DFT (r2SCAN) run on (112) LaIr₂InN surface (Cmcm) finished: E_vac − EF = 3.84 eV